Calculations on 2L H-MoTe₂ (parallel, AbA BcB → AbA CaC sliding) (at -1% biaxial strain, sites lettered from the bottom, anions in capitals) with optB86b-vdW (remark: not checked against measurements; sensitive to the choice of valence shells) yield a binding energy between the layers of 24.80 meV/Å², a sliding activation barrier E_a of 20.87 meV per unit cell, an energy barrier per unit area for interlayer sliding of 1.986 meV/Å² and a maximum interfacial shear stress between the sliding layers of 501 MPa.

Calculations on a 5-layer stack of BN in Ab Bc Ca Bc Ab stacking (sites lettered from the bottom, anions in capitals) with r2SCAN+rVV10 (remark: not checked against measurements) yield an E_b per interface of 21.52 meV/Å².